Formula & Space group & Case & observed & Theory & Remark & γ$_{surf}$ [J m⁻²] \\
\hline
ScFeC$_2$ & P4/nmm & (100) surface, 9.9 Å thick & - & DFT-HSE06 & doubtful: it includes the strain energy of another functional's geometry & 1.62 \\
SrCa2Ga2 & P4/mbm & (101) surface, 7.7 Å film & - & DFT-HSE06 & doubtful: it includes the strain energy of another functional's geometry & 0.63 \\
ScHfRhZn & P4mm & (110) surface, 9.1 Å film & - & DFT-HSE06 & doubtful: it includes the strain energy of another functional's geometry & 1.53 \\
GaSiO$_3$ & P-31m & (11-20) surface, 9.4 Å thick & - & DFT-HSE06 & - & 1.18 \\
NiSn3 & P63/m & (0001) surface, 5.9 Å film & - & DFT-r2SCAN & - & 0.44 \\
Hf4InC2Sb & P-6m2 & (11-20) surface, 6.7 Å film & - & DFT-PBEsol & - & 2.15 \\
CaNi$_4$Sn$_2$ & I4/mcm & (101) surface, 10.9 Å thick & - & DFT-HSE06 & doubtful: it includes the strain energy of another functional's geometry & 1.35 \\
Zr$_4$NiGe & I422 & (100) surface, 6.5 Å thick & - & PET-OMat-S (machine-learned potential) & - & 1.82 \\
BaSr$_2$O$_3$ & Immm & (100) surface, 5.5 Å thick & - & rigid-ion Morse (force field) & - & 1.06 \\
Ti$_2$NbGe$_2$ & P4/mbm & (100) surface, 6.8 Å thick & - & DFT (LDA) & doubtful: it includes the strain energy of another functional's geometry & 2.66 \\
Pt$_3$Ga & I4/mcm & (101) surface, 4.5 Å thick & - & PET-OMat-S (machine-learned potential) & - & 1.34 \\
ZrS & P4/nmm & (100) surface, 12.5 Å thick & - & PET-OMAD-S (machine-learned potential) & - & 1.37 \\
Sr$_2$Ag & Pnma & (100) surface, 8.8 Å thick & - & vdW-DF3-opt1 & doubtful: it includes the strain energy of another functional's geometry & 0.52 \\
BaSi2 & P6/mmm & (10-11) surface, 17.3 Å film & - & DFT-HSE06 & doubtful: it includes the strain energy of another functional's geometry & 0.25 \\
K2Pt & Fm-3m & (311) surface, 11.3 Å film & - & vdW-DF3-opt1 & doubtful: it includes the strain energy of another functional's geometry & 0.44 \\
CuPtSb & F-43m & (110) surface, 10.7 Å thick & - & DFT-HSE06 & doubtful: it includes the strain energy of another functional's geometry & 0.95 \\
Mg$_6$Pt$_2$Ag & P-3m1 & (10-11) surface, 3.6 Å thick & - & DFT-PBEsol & - & 1.04 \\
Ti3Mo2Zn & P4/mmm & (101) surface, 12.0 Å film & - & PET-OMat-S (machine-learned potential) & - & 2.09 \\
Y2RhSi2 & P4/mbm & (100) surface, 13.0 Å film & - & PET-MAD-S 1.6 (machine-learned potential) & - & 1.64 \\
TaNb$_2$Si$_2$ & P4/mbm & (101) surface, 12.3 Å thick & - & DFT-HSE06 & doubtful: it includes the strain energy of another functional's geometry & 2.71 \\
TiV$_2$WN$_2$ & Imm2 & (100) surface, 7.9 Å thick & - & PET-OMAD-S (machine-learned potential) & - & 2.23 \\
ScBiO$_3$ & Pnma & (100) surface, 11.7 Å thick & - & DFT-PBEsol & - & 0.91 \\
body-centered cubic Na & - & (111) surface, 9.6 Å thick & Na (Im-3m): mean surface energy = 0.28 J/m² & r2SCAN+D3(BJ) & doubtful: it includes the strain energy of another functional's geometry & 0.32 \\
Ta$_2$WMo$_3$N$_4$ & P4mm & (110) surface, 6.4 Å thick & - & BEEF-vdW & doubtful: it includes the strain energy of another functional's geometry & 2.19 \\
Sc6Ru5Co & Immm & (001) surface, 6.7 Å film & - & vdW-DF-cx & doubtful: it includes the strain energy of another functional's geometry & 2.41 \\
CdSnO3 & Pnma & (100) surface, 8.4 Å film & - & r2SCAN+D3(BJ)-ATM & - & 1.54 \\
HfO$_2$ & Pbcn & (010) surface, 11.4 Å thick & - & r2SCAN+D3(BJ) & - & 1.69 \\
V5Ga3 & I-4m2 & (100) surface, 3.6 Å film & - & DFT-r2SCAN & - & 2.27 \\
PtPd$_3$Te$_8$ & P-3m1 & (10-10) surface, 3.5 Å thick & - & DFT-PBEsol & - & 0.37 \\
LaIrAl2 & R3m & (11-20) surface, 10.9 Å film & - & DFT-r2SCAN & - & 1.30 \\
V2Ru3Ge2 & R3m & (11-20) surface, 10.4 Å film & - & PET-OMAD-S (machine-learned potential) & - & 2.16 \\
Ir2AuZn3 & P4/mmm & (110) surface, 4.4 Å film & - & PET-MAD-S 1.6 (machine-learned potential) & - & 1.51 \\